{"compound": "CdB4O7", "space_group": "Pmn21", "method": "r²SCAN", "D_calc [g/cm^3]": 4.59, "formation energy with respect to competing phases [meV per atom]": 41, "atomization energy per atom [eV atom⁻¹]": 6.18}
{"compound": "beta-MnO2", "space_group": "P42/mnm", "method": "r2SCAN+rVV10", "D_calc [g/cm^3]": 5.29, "atomization energy per atom [eV atom⁻¹]": 5.13, "experiment": "density = 5.233 g/cm³ (pyrolusite, 298 K, X-ray cell volume), cohesive energy = 4.4716 eV per atom (tetragonal, 0 K)"}
{"compound": "Ag2ZnF4", "space_group": "Fd-3m", "method": "r²SCAN", "D_calc [g/cm^3]": 5.59, "formation energy with respect to competing phases [meV per atom]": 77, "atomization energy per atom [eV atom⁻¹]": 3.21}
{"compound": "wolframite-type NiMoO4", "method": "r2SCAN+U+rVV10", "D_calc [g/cm^3]": 5.75, "formation energy with respect to competing phases [meV per atom]": -55}